MnI3 (space group P63/mcm) / LDA / calculated bandgap: 0.0 eV